Computed values

compound, space group, case, functional, remark, ¹⁸¹Ta anisotropic hyperfine parameter b (A∥ = a + 2b) [MHz]
monoclinic hafnium dioxide, "P2₁/c, no. 14", "C-for-O substitution adjacent to a Ta-for-Hf substitution, charge 0, spin 1/2, on the O site with 4 Hf at a mean 2.20 Å, about C1 symmetry, nucleus: Ta with 6 O at 1.96 to 2.26 Å and 1 C at 2.03 Å, part of the defect, 2.03 Å from the atom with the most spin", PBEsol on HSE06 geometries, transition-metal guests' couplings missed their lab check; this charge is never the stable one; the isotropic part lacks core polarization, 4.00